With rev-vdW-DF2, we obtain for Rb2Ca2Cl5Br (space group Cmmm) a Debye temperature from elastic constants of 240.2 K.